With r2SCAN+rVV10, we obtain for a single Mo adatom at a B step (with a triangular microfacet) of Ir(111) (remark: the program warned about an electronic state) a minimum Ir distance at the step's foot of 2.49 Å, a q_Bader at the step foot of 0.93 e and a size of the Hirshfeld local spin moment at the step foot of 0.00 μB.